Calculated properties

| crystal | space group | case | method | result | observed |
|---|---|---|---|---|---|
| LaPd2 | Pnma, No. 62 | spin-unpolarized | r²SCAN | volumetric mass density 9.07 g/cm³; atomization energy per atom 4.84 eV per atom; density of states at the Fermi level 0.423 per eV per atom | - |
| K5CuSb2 | R-3m, No. 166 | - | r²SCAN | volumetric mass density 2.92 g/cm³; energy relative to competing phases 1 meV/atom; atomization energy per atom 2.15 eV per atom | - |
| ReGa31Sb8As24 | R3m, No. 160 | - | r²SCAN | volumetric mass density 5.49 g/cm³; energy relative to competing phases 69 meV/atom; atomization energy per atom 3.21 eV per atom | - |
| Hg6Tl2Te | Fmmm, No. 69 | - | r²SCAN | volumetric mass density 10.82 g/cm³; atomization energy per atom 1.11 eV per atom; density of states at the Fermi level 0.20 per eV per atom | - |
| Bi24RuAs7S48 | P1, No. 1 | - | r2SCAN+rVV10 | volumetric mass density 5.90 g/cm³; energy relative to competing phases 66 meV/atom; atomization energy per atom 3.30 eV per atom | - |
| K2C2 | I41/acd, No. 142 | - | r2SCAN+rVV10 | volumetric mass density 1.64 g/cm³; energy relative to competing phases 171 meV/atom; atomization energy per atom 4.17 eV per atom | density 1.62 g/cm³ (X-ray) |
| ErAl2Si2 | P-3m1 | - | GGA-PBEsol | volumetric mass density 4.78 g/cm³; energy relative to competing phases 33 meV/atom; density of states at the Fermi level 0.31 per eV per atom | - |
| TiTaB4 | P6/mmm | - | r²SCAN | volumetric mass density 8.56 g/cm³; energy relative to competing phases 11 meV/atom; atomization energy per atom 7.16 eV per atom; density of states at the Fermi level 0.22 per eV per atom | - |